Crystal & Symmetry & Functional & Atomic volume [A^3/atom] \\
\hline
Si4GeC3 & P-43m, cubic & r2SCAN meta-GGA & 13 \\